{"compound": "tetragonal intermetallic PtAg6", "space_group": "I4/mmm", "method": "DFT (PBEsol)", "frequency of the lowest Γ-point optical mode (negative values denote imaginary frequencies) [1/cm]": 46.67}
{"compound": "tetragonal intermetallic CoCu3", "space_group": "I4/mmm", "method": "DFT (r2SCAN)", "frequency of the lowest Γ-point optical mode (negative values denote imaginary frequencies) [1/cm]": 183.5}
{"compound": "Zr3Pd2Si4", "space_group": "C2/m", "method": "PET-OMat-S (machine-learned potential)", "frequency of the lowest Γ-point optical mode (negative values denote imaginary frequencies) [1/cm]": 95.34}
{"compound": "triclinic C24H12B2N4S4", "space_group": "P-1", "system": "at 2 GPa", "method": "HSE06+D3(BJ)", "frequency of the lowest Γ-point optical mode (negative values denote imaginary frequencies) [1/cm]": 44.04}
{"compound": "In2PbZnCl6", "space_group": "R-3", "method": "MACE-MPA-0 (machine-learned potential)", "frequency of the lowest Γ-point optical mode (negative values denote imaginary frequencies) [1/cm]": 36.69}
{"compound": "cubic barium lutetium tungsten oxide (Ba2LuWO6)", "space_group": "Fm-3m", "method": "PET-OMAD-S (machine-learned potential)", "frequency of the lowest Γ-point optical mode (negative values denote imaginary frequencies) [1/cm]": -39.08}
{"compound": "monoclinic SnSi2O6", "space_group": "C2", "system": "using the Si2GeO6 cell parameters", "method": "DFT (PBEsol)", "frequency of the lowest Γ-point optical mode (negative values denote imaginary frequencies) [1/cm]": 120.5, "average high-frequency dielectric constant": 2.967, "static refractive index n(0) averaged over directions": 1.723}
{"compound": "monoclinic CuAgSc2S3Te", "space_group": "Cm", "method": "MACE-MPA-0+D3(BJ) (machine-learned potential)", "frequency of the lowest Γ-point optical mode (negative values denote imaginary frequencies) [1/cm]": 28.27}
{"compound": "hexagonal molybdenum phosphide (MoP)", "space_group": "P63/mmc", "system": "under biaxial strain of -2% in the (0001) plane", "method": "PET-OMat-S (machine-learned potential)", "frequency of the lowest Γ-point optical mode (negative values denote imaginary frequencies) [1/cm]": 163.6}
{"compound": "tetragonal intermetallic Rh4Ni5", "space_group": "I4/mmm", "method": "PET-OMat-S (machine-learned potential)", "frequency of the lowest Γ-point optical mode (negative values denote imaginary frequencies) [1/cm]": 142.2}
{"compound": "cubic lanthanum aluminum selenide (LaAlSe3)", "space_group": "Pm-3m", "method": "SevenNet-l3i5 (machine-learned potential)", "frequency of the lowest Γ-point optical mode (negative values denote imaginary frequencies) [1/cm]": -86.01}
{"compound": "monoclinic C18H8N4O2", "space_group": "C2/m", "system": "at 4 GPa", "method": "HSE06+D3(BJ)", "frequency of the lowest Γ-point optical mode (negative values denote imaginary frequencies) [1/cm]": 65.60}
{"compound": "orthorhombic intermetallic FeGaZn", "space_group": "Pmmm", "method": "MACE-MPA-0 (machine-learned potential)", "frequency of the lowest Γ-point optical mode (negative values denote imaginary frequencies) [1/cm]": 121.6}
{"compound": "monoclinic Sr2LuAsO6", "space_group": "C2/m", "method": "DFT (PBEsol)", "frequency of the lowest Γ-point optical mode (negative values denote imaginary frequencies) [1/cm]": 45.83, "average high-frequency dielectric constant": 4.263, "static refractive index n(0) averaged over directions": 2.065}
{"compound": "monoclinic Pb5Se5O", "space_group": "C2/m", "method": "GFN1-xTB (tight binding)", "frequency of the lowest Γ-point optical mode (negative values denote imaginary frequencies) [1/cm]": -296.2}
{"compound": "tetragonal intermetallic Ag8Cd", "space_group": "I4/mmm", "method": "PET-MAD-S 1.6 (machine-learned potential)", "frequency of the lowest Γ-point optical mode (negative values denote imaginary frequencies) [1/cm]": 84.24}
{"compound": "SrZrTeO6", "space_group": "P312", "method": "SevenNet-l3i5 (machine-learned potential)", "frequency of the lowest Γ-point optical mode (negative values denote imaginary frequencies) [1/cm]": 89.67}
{"compound": "monoclinic lithium cerium ruthenium oxide (LiCe2RuO6)", "space_group": "C2/m", "method": "SevenNet-l3i5 (machine-learned potential)", "frequency of the lowest Γ-point optical mode (negative values denote imaginary frequencies) [1/cm]": 41.08}
{"compound": "trigonal Hf2Zr2CN3", "space_group": "P3m1", "method": "DFT (PBEsol)", "frequency of the lowest Γ-point optical mode (negative values denote imaginary frequencies) [1/cm]": 93.87}
{"compound": "LiHg2TlS4", "space_group": "I-42m", "method": "DFT (r2SCAN)", "frequency of the lowest Γ-point optical mode (negative values denote imaginary frequencies) [1/cm]": 30.75}
{"compound": "monoclinic BaMg2Si2O7", "space_group": "C2/c", "system": "+4.5% biaxial strain parallel to (001), zero out-of-plane strain", "method": "rigid-ion Morse (force field)", "frequency of the lowest Γ-point optical mode (negative values denote imaginary frequencies) [1/cm]": 18.17}
{"compound": "tetragonal intermetallic NbZn2Sn", "space_group": "P4/mmm", "method": "DFT (PBEsol)", "frequency of the lowest Γ-point optical mode (negative values denote imaginary frequencies) [1/cm]": 120.4}
{"compound": "NbCo3Si4", "space_group": "R3", "method": "GFN1-xTB (tight binding)", "frequency of the lowest Γ-point optical mode (negative values denote imaginary frequencies) [1/cm]": 89.01}
{"compound": "cubic GeHf5N8", "space_group": "F-43m", "method": "DFT (PBEsol)", "frequency of the lowest Γ-point optical mode (negative values denote imaginary frequencies) [1/cm]": 61.37, "refractive index difference n_e − n_o": 0.000}
{"compound": "monoclinic PbCd4S3Se2", "space_group": "C2/m", "method": "PET-OMAD-S (machine-learned potential)", "frequency of the lowest Γ-point optical mode (negative values denote imaginary frequencies) [1/cm]": 45.41}
{"compound": "hexagonal intermetallic VCo7", "space_group": "P-6m2", "method": "DFT (r2SCAN)", "remark": "doubtful: the result may have an error that comes from the set-up or the analysis", "frequency of the lowest Γ-point optical mode (negative values denote imaginary frequencies) [1/cm]": 45.19}
{"compound": "monoclinic intermetallic Mo16AgAu", "space_group": "C2/m", "method": "DFT (PBEsol)", "frequency of the lowest Γ-point optical mode (negative values denote imaginary frequencies) [1/cm]": 47.85}
{"compound": "NaAlS2", "space_group": "R3m", "method": "PET-MAD-S 1.6 (machine-learned potential)", "frequency of the lowest Γ-point optical mode (negative values denote imaginary frequencies) [1/cm]": 96.32}
{"compound": "MnFe4Co15", "space_group": "P4/mmm", "method": "PET-OMat-S (machine-learned potential)", "frequency of the lowest Γ-point optical mode (negative values denote imaginary frequencies) [1/cm]": 67.66}
{"compound": "Cu2Bi2O7", "space_group": "C2/m", "method": "SevenNet-0 (machine-learned potential)", "remark": "doubtful: it relaxed to a cell whose proportions differ from the given one's by over 8%", "frequency of the lowest Γ-point optical mode (negative values denote imaginary frequencies) [1/cm]": -91.65}
{"compound": "monoclinic lanthanum yttrium gold oxide (La2YAu3O6)", "space_group": "C2/m", "method": "SevenNet-l3i5 (machine-learned potential)", "frequency of the lowest Γ-point optical mode (negative values denote imaginary frequencies) [1/cm]": 46.28}
{"compound": "triclinic C10H10Cl2HgN6O2", "space_group": "P-1", "method": "r2SCAN+D3(BJ)", "frequency of the lowest Γ-point optical mode (negative values denote imaginary frequencies) [1/cm]": 19.65}